The (010) surface of MnGa2O4 (space group C2/m) (4.5 Å film) was studied in DFT-HSE06 (remark: not the ground state), where its calculated band gap equals 2.13 eV.

Within DFT-r2SCAN, the (10-10) surface of HfPtGe (space group P-62m) (17.4 Å film) is found to have a mean distance to the nearest neighbour of 2.601 Å, a distance between the film's outermost nuclei of 16.20 Å and a shortest distance between two atoms of 2.479 Å.

Within DFT-r2SCAN, TaNi5 (space group C2/m) is found to have a formation energy of -0.20 eV/atom.

Within HISS, a thin (001)-oriented layer of HfVO$_4$ (t$_{film}$ ≈ 10 Å, surface ∥ parent {110}_tet, Se replacing the outermost O) (remark: doubtful: this k-mesh is coarse for a metal) is found to have a work function of 6.56 eV.

the La$_3$CoBi (100) surface (space group I4/mcm) (3.7 Å thick layer) was studied in DFT-HSE06, where its work function equals 2.18 eV.

InGaAs$_2$ (space group P-4m2) was studied in GW (G0W0@HSE06), where its calculated widest gap near the Fermi level equals 0.807 eV and its calculated gap between filled and empty levels equals 0.807 eV. When Ga0.5In0.5As (alloy) is measured, the band gap is 0.8 eV (polycrystal, 100 K, direct, n = 5e16 to 2.5e18 cm-3, photoconductivity).

the Co$_3$Ni (100) surface (space group Pmmn) (4.0 Å thick layer) was studied in mBEEF, where its density of states within about 0.2 eV of the Fermi level equals 0.791 states/eV per atom, its spin polarisation near the Fermi level equals -68.20 % and its largest spin moment on one atom equals 1.922 μB.

Within r2SCAN+D4, the (100) surface of Li4CuNBr2 (space group Immm) (3.6 Å film) is found to have a calculated band gap of 1.95 eV.

the LiLuSTe (11-20) surface (space group P3m1) (8.2 Å thick layer) was studied in DFT (LDA), where its ionization potential equals 5.50 eV.

Within MEAM (force field), the Pd$_5$Ni$_2$ (100) surface (space group I4/mmm) (6.7 Å thick layer) is found to have a surface energy of 1.74 J/m2.

Within DFT-r2SCAN, the Cu$_2$AsCl (11-20) surface (space group P3m1) (6.6 Å thick layer) (remark: doubtful) is found to have a density of states within about 0.2 eV of the Fermi level of 0.259 states/eV per atom.

Within PET-MAD-S 1.6 (machine-learned potential), Ge$_2$Bi$_3$SbTe$_8$ (space group Cm) (remark: doubtful: it includes the strain energy of another functional's geometry) is found to have an energy of mixing from GeSb2Te4 and GeBi2Te4 in the R3m structure of 0.012 meV/atom.

Within DFT-HSE06, the (100) surface of Ga2O3 (space group Pbcn) (3.7 Å film) is found to have a calculated smallest direct gap of 3.616 eV. When bulk Ga2O3 (β, C2/m) is measured, the smallest direct gap is 4.9 eV (ARPES).

A sheet of In8Te2Se3S3 (space group Cm) (2 layers) was studied in r2SCAN+D3(BJ), where its cleavage energy equals 0.27 J/m2.

Within DFT-PBEsol, Sc4HfNi5 (space group P4/mmm) is found to have a formation energy of -0.49 eV/atom.

the Cu$_2$Sn$_3$ (0001) surface (space group P6$_3$/mmc) (6.3 Å thick layer) was studied in DFT-HSE06, where its calculated band gap equals 0.00 eV.

ScGa2AlO6 (space group C2/c) was studied in DFT-HSE06, where its calculated widest gap near the Fermi level equals 5.016 eV and its calculated gap between filled and empty levels equals 5.016 eV.

the TaMoN (010) surface (space group Cm) (5.9 Å thick layer) was studied in DFT-PBEsol, where its density of states within about 0.2 eV of the Fermi level equals 0.831 states/eV per atom.

A neutral Pt monovacancy in RhPtPdSn (space group Pmmm) (relative to the pure elements, supercell of 32 atoms) was studied in r2SCAN+SOC (remark: doubtful: it includes the strain energy of another functional's geometry), where its formation energy equals 1.26 eV.

Neutral Si on the Mn site (site 2 of 2) in Na$_2$MnSiSe$_4$ (space group P-4) (32-atom simulation cell) was studied in optB86b-vdW, where its net spin moment of the cell equals 5 μB and its largest spin moment on one atom equals 4.176 μB.

Within DFT-r2SCAN, MnVB$_6$ (space group Cm) is found to have a density of 4.709 g/cm³, a mean distance to the nearest neighbour of 1.820 Å, a lattice constant a of 7.446 Å, a lattice constant b of 2.957 Å, a lattice constant c of 5.843 Å and a β of the conventional cell of 110.6 °.

Sc$_8$AlIn$_3$Se$_4$ (space group R-3m) was studied in DFT-r2SCAN (remark: doubtful: the cell and its end members may not have kept one structure), where its energy of mixing from Sc2InSe and Sc2AlSe in the R-3m structure equals 5.260 meV/atom.

KNaTeBr$_6$ (space group P312) was studied in EV93 (remark: doubtful), where its hole mass (harmonic mean over directions) equals 4.075 m_e.

the Ti$_3$MoPt (001) surface (space group Cmcm) (4.4 Å thick layer) was studied in DFT-r2SCAN, where its work function equals 4.31 eV.

Within DFT-r2SCAN, a Cd substitutional on Nb in niobium arsenide (space group I4$_1$md) (1/18 substitution) is found to have a calculated gap between filled and empty levels of 0.000 eV.

Within PBEsol0, a neutral Sn-on-Pb antisite (site 2 of 5) in Pb5SnS3Se3 (space group Pm) (24-atom cell) is found to have a calculated widest gap near the Fermi level of 0.950 eV and a calculated gap between filled and empty levels of 0.950 eV.

Within rev-vdW-DF2, an isolated sheet of V$_3$S$_2$ (space group I4/mmm) (number of layers: 1) (remark: doubtful: it includes the strain energy of another functional's geometry) is found to have a formation energy of -0.77 eV/atom.

the Zr$_3$Pt$_2$PdZn$_3$ (10-10) surface (space group P-62m) (18.6 Å thick layer) was studied in DFT-r2SCAN, where its mean distance to the nearest neighbour equals 2.654 Å, its distance between the film's outermost nuclei equals 16.88 Å and its shortest distance between two atoms equals 2.574 Å.

Within DFT-HSE06, BaPdMnGa (space group Cm) is found to have a calculated band gap of 0.00 eV.

Ta2SnO6 (space group C2/m) was studied in DFT-HSE06, where its lattice constant a equals 10.02 Å, its lattice constant b equals 3.850 Å, its lattice constant c equals 7.524 Å, its density equals 7.292 g/cm³, its mean distance to the nearest neighbour equals 1.945 Å and its β of the conventional cell equals 115.2 °.

Within DFT-PBEsol, the Ba$_2$CdAsBi (100) surface (space group Cmc2$_1$) (9.4 Å thick layer) is found to have an electron affinity of 2.99 eV.

A sheet of W2S3Se (space group P21/m) (1 layer) was studied in r2SCAN+D3(BJ), where its cleavage energy equals 0.45 J/m2.